formula	symmetry	functional	remark	relative energy E_rel (reference: I-4 ordering) [meV per atom]
orthorhombic CuHg2GaSe4	Fmm2	PBEsol+U	doubtful: it includes the strain energy of another functional's geometry	12.01
tetragonal Al4Si2SeS	I-42m	PET-OMAD-S (machine-learned potential)	-	7.697
orthorhombic Ag2ZnAlTe4	Aem2	r2SCAN+SOC	doubtful: it includes the strain energy of another functional's geometry	12.53
orthorhombic Ag2ZnCl4	Ama2	HSE06 hybrid DFT	doubtful: it includes the strain energy of another functional's geometry	32.82
CdSnZn2Te4	Fmm2	DFT (PBEsol)	-	13.37
orthorhombic Cd4SeSPo2	Fmm2	DFT (PBEsol)	-	20.65
orthorhombic InGa2AlSb4	Fmm2	PBEsol+D3	doubtful: it includes the strain energy of another functional's geometry	1.981